First-principles data

Q: What does DFT-r2SCAN give for rhombohedral ZnNdPO [R3̄m] (at 600 K)?
A: The phonon frequency below which 50% of the heat is carried is 52 cm-1 and the phonon frequency below which 90% of the heat is carried is 120 cm-1.

Task: estimate the r2SCAN+rVV10 result for matlockite-type barium fluoride iodide [P4/nmm] (at 300 K).
Answer: phonon frequency below which 50% of the heat is carried 51 cm-1 and phonon frequency below which 90% of the heat is carried 91 cm-1